Formula & Space group & System & Method & Average DOS within approximately ±0.2 eV of the Fermi level [states/eV per atom] \\
\hline
Zr4CoGa & P4/mcc & (101) surface, 4.1 Å film & PBEsol & 1.337 \\